DFT results

Q: What does r2SCAN give for an O atom (bonded to 3 In and 1 Zn; 2.86 Å from the defect) at interstitial H (charge -1; as a hydroxyl; nearest metals Zn at 2.4 Å, Ga at 2.4 Å, Zn at 2.7 Å, In at 3.1 Å and In at 3.3 Å) in amorphous InGaZnO$_{4}$ (remark: such values missed their lab check; a learned potential made the glass; metals trap two of the electrons, and in HSE06 such forms are almost never as stable as charge +1; includes a lasting rearrangement of the glass)?
A: The quadrupole coupling C_Q of ¹⁷O is -1.99 MHz and the field-gradient asymmetry η is 0.60.